Relaxed structures from a DFT study of C on Al's site at the threading screw (c-type) dislocation in AlN (P63mc)

They can include metastable forms and reference structures, such as a clean host or a free molecule. Learned potentials proposed many of the starting structures, and made any amorphous part.

The defect in the dipole's cell (Al335CN336, net moment 1 μB), relaxed in r2SCAN:
672
Lattice="17.0646 -18.8737 2.4891 20.2065 18.8737 -2.4891 0 0 9.9566" pbc="T T T"
N 26.648 11.663 -1.431
N 17.372 11.692 -1.338
N 15.838 14.363 -1.343
N 20.46 11.696 -1.216
N 23.557 11.685 -1.246
N 18.918 14.409 -1.13
N 22.016 14.4 -1.073
Al 14.23 9.91 -1.013
Al 26.676 9.859 -0.886
Al 15.796 7.237 -0.812
Al 17.348 9.901 -0.764
Al 15.795 12.572 -0.835
N 20.474 17.107 -0.841
Al 25.121 7.175 -0.742
Al 20.453 9.893 -0.655
Al 23.565 9.88 -0.695
Al 25.126 12.566 -0.689
Al 18.893 7.202 -0.634
Al 22.004 7.193 -0.608
Al 18.902 12.593 -0.639
Al 22.014 12.582 -0.589
Al 17.351 15.284 -0.556
Al 17.337 4.513 -0.534
Al 23.558 4.499 -0.477
Al 20.441 4.505 -0.435
Al 20.464 15.279 -0.423
Al 18.886 1.816 -0.194
Al 21.989 1.818 -0.152
Al 25.136 1.821 -0.208
N 31.262 1.868 -0.107
N 4.931 4.514 -0.124
Al 1.824 0.886 0.047
Al 17.302 -0.878 0.122
Al 20.414 -0.879 0.131
Al 4.914 0.882 0.066
Al 32.832 0.932 0.123
Al 35.991 0.892 0.055
N 32.858 4.523 0.118
N 7.991 4.627 0.091
Al 14.111 -0.925 0.21
Al 23.51 -0.875 0.211
Al 7.951 0.927 0.239
N 9.34 2.085 0.17
N 28.015 -1.966 0.365
N 9.603 7.225 0.41
Al 15.763 -3.584 0.504
Al 26.568 -0.862 0.463
Al 6.468 3.6 0.468
Al 25.077 -3.578 0.609
N 11.162 4.521 0.593
N 29.698 4.481 0.59
N 11.157 9.916 0.563
N 29.787 -4.471 0.7
Al 11.064 1.499 0.675
Al 12.663 -3.541 0.823
Al 29.728 -1.297 0.83
Al 31.323 3.555 0.767
Al 7.987 6.36 0.809
N 12.71 7.223 0.771
Al 26.613 -6.306 0.934
Al 9.455 3.781 0.88
N 28.189 7.163 0.863
N 14.258 9.921 0.889
N 7.983 -4.502 1.043
Al 28.105 -3.691 1.028
N 12.869 1.972 1.045
N 26.637 9.858 1.015
N 31.498 -1.887 1.078
N 26.607 4.459 1.114
N 14.277 4.566 1.111
N 15.813 7.225 1.089
N 17.359 9.916 1.136
N 15.806 12.625 1.062
Al 11.131 -6.304 1.167
N 9.569 -1.748 1.21
Al 29.786 6.248 1.245
Al 11.12 6.319 1.175
N 25.085 7.17 1.153
N 20.45 9.899 1.246
N 23.545 9.887 1.206
N 25.098 12.585 1.214
Al 9.574 -9.016 1.298
Al 29.742 -6.27 1.291
N 4.91 -4.487 1.329
N 18.895 7.192 1.267
N 21.991 7.183 1.294
Al 12.674 9.017 1.331
N 18.908 12.617 1.261
N 22.003 12.6 1.311
N 17.357 15.328 1.338
N 28.241 1.702 1.369
N 17.337 4.482 1.365
N 23.536 4.468 1.424
Al 8.021 -6.318 1.537
Al 9.568 -3.63 1.499
N 6.441 -1.783 1.511
N 20.434 4.477 1.467
Al 28.224 8.952 1.451
Al 14.223 11.713 1.479
N 20.458 15.308 1.476
Al 31.326 -3.626 1.609
N 3.366 -1.775 1.641
N 34.437 -1.746 1.559
N 15.758 1.754 1.601
Al 28.214 3.618 1.61
Al 12.7 3.69 1.567
Al 26.664 6.264 1.644
Al 14.233 6.357 1.588
Al 15.784 9.023 1.629
N 18.868 1.774 1.706
N 21.979 1.775 1.745
N 25.104 1.761 1.702
Al 25.108 8.967 1.714
Al 26.657 11.633 1.652
Al 17.337 11.708 1.74
Al 15.766 14.417 1.715
Al 17.328 6.308 1.829
Al 18.889 9.001 1.804
Al 22 8.99 1.837
Al 23.558 11.677 1.831
Al 6.476 -3.619 1.9
N 1.83 0.925 1.949
Al 15.764 3.614 1.933
Al 20.438 6.3 1.932
Al 23.551 6.293 1.879
Al 20.447 11.693 1.86
Al 18.887 14.396 1.947
N 17.294 -0.927 2.016
N 20.417 -0.919 2.03
N 4.92 0.928 1.972
N 36.014 0.934 1.953
N 32.933 0.966 2.017
Al 25.109 3.614 2.022
Al 22.007 14.379 2.004
Al 3.368 -3.605 2.053
N 14.087 -0.976 2.131
N 23.527 -0.92 2.109
N 7.956 0.936 2.103
Al 18.873 3.608 2.105
Al 21.985 3.608 2.139
Al 7.894 -0.893 2.209
Al 32.842 -0.917 2.165
Al 10.679 -0.73 2.193
Al 14.124 0.949 2.202
Al 20.449 17.075 2.232
N 18.89 -14.37 2.298
N 18.867 -3.607 2.287
N 21.983 -3.602 2.332
Al 1.818 -0.909 2.338
Al 4.907 -0.914 2.313
N 26.605 -0.855 2.344
Al 35.983 -0.903 2.312
N 15.772 -14.367 2.367
N 15.748 -3.619 2.4
Al 17.303 0.914 2.362
Al 20.416 0.915 2.416
Al 23.528 0.921 2.44
N 10.974 0.988 2.429
N 6.487 3.623 2.374
N 17.331 -11.683 2.487
N 20.441 -11.672 2.473
N 18.882 -8.985 2.518
N 17.319 -6.298 2.498
N 20.431 -6.288 2.462
N 25.103 -3.592 2.508
Al 26.634 0.993 2.468
N 23.534 -11.633 2.606
N 15.773 -9.003 2.617
N 21.988 -8.967 2.565
N 23.548 -6.285 2.575
Al 29.359 0.874 2.571
Al 3.376 1.784 2.645
N 14.214 -11.675 2.65
N 14.207 -6.347 2.686
N 12.636 -3.69 2.729
Al 15.733 -1.769 2.743
Al 18.859 -1.778 2.698
Al 21.968 -1.774 2.748
N 29.708 -0.917 2.709
Al 34.495 1.782 2.694
N 9.561 3.7 2.739
N 31.345 3.712 2.663
N 8.034 6.335 2.709
Al 17.339 -15.291 2.826
Al 20.439 -15.292 2.828
N 25.107 -8.972 2.755
N 26.654 -6.287 2.834
Al 6.449 1.786 2.759
N 12.644 -9.005 2.863
Al 20.423 -4.473 2.948
N 28.191 -3.625 2.894
Al 25.068 -1.758 2.906
Al 14.232 -15.289 2.953
Al 18.89 -12.594 3.008
N 11.078 -11.696 2.952
Al 17.323 -4.479 2.982
Al 9.499 1.852 3.035
Al 31.604 1.941 2.977
Al 4.923 4.49 2.951
Al 15.788 -12.593 3.091
Al 21.983 -12.58 3.07
Al 17.341 -9.897 3.13
Al 20.435 -9.882 3.107
Al 18.882 -7.182 3.08
Al 21.978 -7.169 3.123
N 11.083 -6.318 3.068
Al 23.529 -4.469 3.056
N 11.162 6.291 3.076
Al 23.522 -9.858 3.234
N 9.533 -9.01 3.198
Al 15.792 -7.209 3.189
N 29.777 -6.25 3.193
Al 14.239 -4.547 3.177
Al 7.986 4.53 3.223
Al 32.927 4.54 3.164
N 29.77 6.294 3.15
N 12.71 8.993 3.231
Al 12.684 -12.587 3.322
Al 14.237 -9.896 3.299
Al 25.077 -7.176 3.312
Al 12.724 -1.968 3.321
Al 28.162 -1.774 3.255
N 7.96 -6.345 3.438
Al 26.613 -4.482 3.355
N 9.427 -3.736 3.369
N 28.127 3.797 3.39
N 28.193 8.96 3.351
N 14.262 11.7 3.378
Al 26.638 -9.859 3.49
Al 12.679 -7.217 3.464
N 31.302 -3.501 3.51
N 12.668 3.529 3.465
N 14.247 6.286 3.482
N 26.594 6.302 3.541
Al 9.57 7.208 3.481
N 15.805 8.995 3.527
Al 11.124 -9.917 3.595
Al 28.188 -7.162 3.613
N 25.079 8.981 3.615
Al 11.126 9.909 3.643
N 17.361 11.702 3.637
N 26.638 11.651 3.554
N 15.823 14.418 3.602
Al 11.1 -4.53 3.658
Al 11.076 4.508 3.69
Al 29.75 4.484 3.681
N 17.341 6.28 3.727
N 18.899 8.989 3.704
N 21.992 8.987 3.738
N 23.55 11.693 3.732
Al 9.567 -7.23 3.822
Al 29.712 -4.462 3.792
N 6.435 -3.584 3.81
N 10.965 -1.38 3.795
N 15.779 3.57 3.824
N 20.435 6.281 3.831
N 23.522 6.28 3.78
N 20.454 11.699 3.762
N 18.909 14.413 3.85
N 25.056 3.568 3.929
Al 12.663 7.208 3.861
Al 28.22 7.159 3.92
N 22.014 14.405 3.906
N 3.348 -3.576 3.953
N 18.874 3.58 4.003
N 21.97 3.579 4.037
Al 14.226 9.907 3.967
N 7.913 -0.874 4.058
N 32.801 -0.839 4.073
N 14.114 0.867 4.117
Al 26.666 9.854 4.096
Al 15.786 12.605 4.125
N 20.474 17.111 4.134
Al 7.97 -4.609 4.158
Al 9.291 -2.068 4.194
Al 31.122 -1.703 4.207
N 1.805 -0.877 4.238
N 4.892 -0.878 4.213
N 35.963 -0.866 4.207
N 28.703 1.171 4.219
Al 14.192 4.498 4.163
Al 26.676 4.515 4.221
Al 15.772 7.207 4.166
Al 25.095 7.198 4.237
Al 17.336 9.902 4.21
N 17.294 0.879 4.255
N 20.401 0.882 4.313
N 23.482 0.876 4.337
Al 12.446 1.77 4.275
Al 18.878 7.201 4.342
Al 20.444 9.896 4.322
Al 23.555 9.89 4.284
Al 18.896 12.595 4.338
Al 25.123 12.571 4.289
Al 4.907 -4.512 4.407
N 26.431 0.845 4.413
Al 17.303 4.505 4.44
Al 21.988 7.199 4.371
Al 22.009 12.586 4.389
Al 17.344 15.292 4.422
N 3.397 1.812 4.546
Al 20.42 4.508 4.543
Al 23.533 4.515 4.495
Al 6.44 -1.815 4.648
N 15.798 -1.825 4.639
N 18.881 -1.809 4.598
N 21.986 -1.806 4.649
Al 34.364 -1.782 4.6
Al 15.693 1.809 4.618
N 34.442 1.826 4.592
Al 20.462 15.282 4.553
N 17.342 -15.256 4.726
N 20.447 -15.259 4.729
Al 3.355 -1.81 4.725
N 6.534 1.811 4.661
N 20.436 -4.495 4.849
N 25.085 -1.836 4.81
Al 18.84 1.815 4.774
Al 21.938 1.815 4.817
Al 24.951 1.865 4.846
N 31.411 1.966 4.849
N 14.236 -15.246 4.853
N 18.894 -12.573 4.909
N 17.328 -4.507 4.881
C 27.605 1.335 4.898
N 9.717 1.86 4.894
N 4.955 4.504 4.854
N 15.783 -12.567 4.991
N 22 -12.564 4.972
N 17.34 -9.892 5.03
N 20.445 -9.878 5.008
N 18.887 -7.191 4.98
N 21.995 -7.182 5.024
N 23.549 -4.502 4.959
Al 1.833 0.886 5.028
Al 35.997 0.889 5.04
Al 17.353 -17.087 5.127
N 23.551 -9.864 5.134
N 15.792 -7.229 5.088
N 14.265 -4.621 5.074
N 28.268 -1.834 5.13
Al 17.334 -0.88 5.089
Al 20.422 -0.879 5.109
Al 4.949 0.879 5.057
Al 32.899 0.916 5.13
N 8.07 4.523 5.113
N 32.908 4.568 5.067
N 12.679 -12.532 5.217
N 14.222 -9.878 5.199
N 25.112 -7.187 5.211
N 12.909 -2.083 5.156
Al 14.296 -0.928 5.236
Al 23.521 -0.877 5.195
Al 8.144 0.922 5.168
N 26.672 -4.5 5.251
Al 15.802 -14.387 5.442
Al 18.896 -14.391 5.376
N 26.673 -9.872 5.39
N 12.652 -7.216 5.366
Al 18.88 -3.577 5.367
Al 21.979 -3.577 5.408
Al 26.652 -1.048 5.427
N 9.617 7.211 5.379
N 11.1 -9.899 5.497
N 28.234 -7.179 5.513
Al 20.433 -6.275 5.541
Al 15.785 -3.598 5.466
Al 6.491 3.582 5.463
N 11.159 9.906 5.542
Al 17.348 -11.694 5.565
Al 20.439 -11.684 5.551
Al 18.89 -8.984 5.595
Al 21.981 -8.972 5.645
Al 17.34 -6.288 5.573
N 11.088 -4.519 5.558
Al 25.071 -3.598 5.602
Al 29.764 1.612 5.596
N 29.717 4.388 5.613
N 11.183 4.513 5.584
Al 14.254 -11.676 5.725
Al 23.523 -11.662 5.693
Al 15.803 -9.006 5.697
N 9.539 -7.221 5.723
Al 23.532 -6.278 5.656
N 29.798 -4.476 5.688
Al 11.18 -1.506 5.65
Al 25.086 -8.974 5.834
Al 14.267 -6.357 5.778
Al 9.589 3.532 5.802
Al 31.455 3.679 5.803
Al 8.027 6.302 5.779
N 12.706 7.208 5.757
N 28.194 7.163 5.826
Al 12.683 -9.007 5.941
Al 26.639 -6.279 5.908
Al 12.794 -3.783 5.859
N 14.259 9.905 5.866
Al 11.142 -11.693 6.04
Al 28.199 -3.529 5.953
N 9.376 -1.974 6.008
N 14.263 4.496 6.046
N 26.651 9.876 5.997
N 15.836 12.58 6.027
Al 11.128 -6.321 6.132
N 7.969 -4.567 6.063
N 27.722 1.848 6.145
N 26.583 4.521 6.147
N 15.805 7.204 6.062
N 25.076 7.195 6.139
N 17.363 9.896 6.11
N 31.305 -1.691 6.192
N 12.677 1.74 6.214
Al 29.778 6.235 6.206
Al 11.118 6.296 6.165
N 18.895 7.189 6.243
N 20.452 9.898 6.224
N 23.547 9.897 6.185
N 18.917 12.607 6.24
N 25.111 12.595 6.189
Al 9.575 -9.018 6.274
Al 29.74 -6.26 6.28
N 4.907 -4.479 6.308
N 17.334 4.486 6.343
N 21.987 7.188 6.272
Al 12.676 9.005 6.309
N 22.012 12.602 6.29
N 17.384 15.317 6.33
N 20.429 4.48 6.444
N 23.519 4.478 6.397
Al 28.234 8.957 6.423
Al 14.236 11.696 6.449
Al 8.013 -6.359 6.54
Al 9.545 -3.695 6.527
Al 31.302 -3.565 6.537
N 6.486 -1.753 6.544
N 34.441 -1.748 6.504
N 15.804 1.782 6.523
Al 12.679 3.623 6.499
Al 14.227 6.312 6.541
N 20.478 15.306 6.453
N 3.377 -1.769 6.627
Al 28.12 3.611 6.557
Al 26.655 6.312 6.622
Al 15.784 9.006 6.601
Al 26.682 11.665 6.629
N 18.872 1.778 6.676
N 21.954 1.772 6.72
N 24.994 1.764 6.725
Al 25.112 8.989 6.695
Al 17.354 11.681 6.717
Al 15.83 14.334 6.708
Al 17.329 6.307 6.806
Al 18.894 8.994 6.782
Al 22.003 8.994 6.815
Al 20.457 11.69 6.839
Al 23.57 11.685 6.809
Al 6.481 -3.613 6.879
N 1.837 0.927 6.927
N 35.998 0.941 6.939
Al 15.769 3.617 6.91
Al 20.438 6.301 6.91
Al 23.547 6.3 6.858
Al 18.914 14.386 6.926
N 17.343 -17.058 7.027
Al 3.37 -3.601 7.035
N 17.332 -0.927 6.996
N 20.43 -0.919 7.011
N 4.959 0.93 6.951
N 32.911 0.998 7.001
Al 25.077 3.621 7.01
Al 22.025 14.379 6.982
N 14.29 -0.941 7.102
N 23.539 -0.924 7.095
Al 30.084 -0.706 7.107
N 8.166 0.976 7.087
Al 18.873 3.61 7.079
Al 21.978 3.608 7.114
Al 8.118 -0.95 7.155
Al 32.954 -0.848 7.159
Al 11.578 0.705 7.191
Al 14.357 0.886 7.215
Al 20.487 17.072 7.215
N 15.79 -14.363 7.341
N 18.902 -14.372 7.276
N 18.878 -3.61 7.268
N 21.989 -3.609 7.308
N 26.69 -0.98 7.301
Al 1.827 -0.906 7.317
Al 4.941 -0.911 7.297
Al 35.993 -0.898 7.29
Al 17.335 0.916 7.338
N 29.908 1.047 7.287
N 20.437 -6.294 7.441
N 15.768 -3.623 7.373
N 11.264 -1.011 7.419
Al 20.413 0.916 7.397
Al 23.485 0.916 7.45
Al 26.548 0.902 7.4
N 6.507 3.621 7.358
N 17.339 -11.682 7.466
N 20.451 -11.678 7.453
N 18.887 -8.988 7.496
N 21.996 -8.98 7.545
N 17.327 -6.303 7.475
N 25.098 -3.614 7.5
N 14.228 -11.662 7.627
N 23.558 -11.666 7.59
N 15.779 -8.999 7.598
N 23.549 -6.294 7.556
Al 3.393 1.784 7.619
N 25.111 -8.984 7.732
N 14.222 -6.336 7.679
N 12.691 -3.708 7.718
Al 18.878 -1.781 7.682
Al 21.974 -1.783 7.725
Al 6.519 1.769 7.693
Al 34.458 1.799 7.693
N 9.618 3.686 7.708
N 31.362 3.67 7.674
N 8.046 6.346 7.671
Al 17.351 -15.291 7.806
Al 20.453 -15.294 7.807
N 12.646 -9.002 7.843
N 26.662 -6.309 7.802
Al 15.801 -1.788 7.766
Al 14.26 -15.282 7.926
N 11.088 -11.705 7.947
Al 20.428 -4.479 7.927
N 28.223 -3.632 7.862
Al 25.077 -1.782 7.885
Al 4.932 4.483 7.933
Al 18.897 -12.595 7.988
N 11.088 -6.296 8.034
Al 17.334 -4.487 7.958
Al 23.525 -4.482 8.045
Al 12.75 -1.862 8.027
Al 31.372 1.835 8.006
Al 15.797 -12.589 8.07
Al 21.994 -12.591 8.053
Al 17.345 -9.897 8.111
Al 20.439 -9.888 8.087
Al 18.886 -7.186 8.059
Al 21.981 -7.179 8.102
N 29.739 6.244 8.1
N 11.166 6.314 8.066
Al 23.533 -9.879 8.211
N 9.541 -8.997 8.176
Al 15.8 -7.207 8.177
N 29.781 -6.271 8.181
Al 14.267 -4.533 8.205
Al 8.014 4.545 8.152
Al 32.926 4.506 8.187
N 12.712 9.004 8.209
Al 12.712 -12.563 8.314
Al 14.243 -9.887 8.281
Al 25.08 -7.188 8.286
Al 26.625 -4.511 8.296
Al 9.53 1.964 8.294
N 28.199 8.949 8.326
Al 12.681 -7.21 8.438
N 8.001 -6.289 8.435
N 31.423 -3.654 8.421
N 9.579 -3.537 8.425
N 12.822 3.73 8.369
N 14.288 6.34 8.442
N 14.266 11.698 8.35
Al 26.64 -9.874 8.467
Al 28.138 -1.905 8.469
N 28.195 3.456 8.455
N 26.646 6.25 8.521
Al 9.571 7.213 8.464
N 15.817 9.01 8.503
Al 11.125 -9.915 8.577
Al 28.191 -7.174 8.596
N 25.096 8.966 8.594
Al 11.125 9.907 8.62
Al 11.171 -4.516 8.656
Al 11.149 4.526 8.651
Al 29.802 4.451 8.657
N 17.356 6.288 8.709
N 18.909 8.987 8.684
N 22.001 8.982 8.716
Al 9.585 -7.214 8.812
Al 29.768 -4.476 8.754
N 6.468 -3.57 8.77
N 29.877 -1.223 8.818
N 11.287 1.366 8.784
N 15.812 3.582 8.821
N 20.448 6.279 8.81
N 23.541 6.269 8.757
Al 12.68 7.223 8.827
N 3.37 -3.576 8.933
N 25.082 3.563 8.892
Al 28.236 7.156 8.92
N 32.977 -0.831 9.02
N 18.898 3.579 8.979
N 21.991 3.576 9.014
Al 8.053 -4.503 9.116
N 8.13 -0.869 9.069
N 14.34 0.868 9.062
Al 31.537 -1.96 9.205
Al 9.794 -1.773 9.224
N 1.837 -0.878 9.216
N 4.951 -0.878 9.189
N 36.017 -0.867 9.187
N 17.358 0.881 9.238
Al 12.959 2.061 9.19
Al 26.686 4.469 9.203
Al 14.275 4.605 9.164
N 20.442 0.885 9.297
N 23.551 0.885 9.342
N 26.705 0.879 9.266
Al 4.939 -4.501 9.382
Al 28.354 1.776 9.418
N 3.374 1.815 9.517
Al 6.549 -1.808 9.563
N 18.86 -1.806 9.582
N 21.977 -1.806 9.623
Al 34.455 -1.789 9.617
N 6.456 1.828 9.589
N 34.426 1.827 9.587
N 17.344 -15.254 9.705
N 20.456 -15.259 9.706
Al 3.396 -1.808 9.696
N 15.724 -1.811 9.667
Al 15.806 1.814 9.662
N 14.237 -15.237 9.824
N 20.428 -4.492 9.828
N 25.084 -1.801 9.778
N 18.894 -12.571 9.888
N 17.306 -4.499 9.86
N 23.544 -4.494 9.943
N 12.546 -1.865 9.884
N 15.781 -12.565 9.969
N 22.003 -12.569 9.952
N 17.332 -9.884 10.01
N 20.441 -9.878 9.987
N 18.877 -7.187 9.96
N 21.99 -7.18 10.002
Al 17.349 -17.085 10.105
N 23.547 -9.868 10.108
N 15.767 -7.201 10.073
N 14.188 -4.524 10.096
N 12.675 -12.557 10.208
N 14.214 -9.88 10.179
N 25.097 -7.202 10.185
N 26.63 -4.559 10.193
N 12.637 -7.211 10.336
Al 18.868 -3.576 10.345
Al 15.8 -14.385 10.422
Al 18.899 -14.391 10.354
N 26.67 -9.871 10.368
Al 21.972 -3.574 10.389
Al 17.345 -11.69 10.544
Al 20.44 -11.685 10.53
N 11.092 -9.911 10.474
N 28.224 -7.181 10.497
Al 20.427 -6.273 10.519
N 11.069 -4.518 10.55
Al 18.886 -8.981 10.574
Al 21.98 -8.971 10.621
Al 17.328 -6.28 10.555
Al 23.528 -6.275 10.632
Al 14.247 -11.681 10.71
Al 23.528 -11.664 10.663
Al 15.79 -8.992 10.677
N 9.543 -7.216 10.709
Al 25.078 -8.981 10.811
Al 14.226 -6.306 10.75
Al 12.676 -9.005 10.919
Al 11.125 -11.713 11.009
N 17.337 -17.056 12.003
